Experiment gives CrVO4 (Cmcm) an ordered moment of 2.1 μB (for Cr, 4.2 K). At the DFT (PBEsol) level, chromium vanadate-III shows a maximum local spin moment of 2.237 μ_B.
At the DFT (PBEsol) level, a (100)-oriented NiCuAl surface [#44] (9.7 Å film) (remark: doubtful: it includes the strain energy of another functional's geometry) shows a specific surface energy of 2.1 J/m².
At the DFT-LDA level, Ta4C3P [#221] shows a N(E) within ~0.4 eV of E_F of 0.381 states/eV per atom.
According to DFT (PBEsol), the point defect Al_Si (site 1 of 2) in HfSiC2 [#156] (1 in 18) has a substitution energy of 1.1 eV.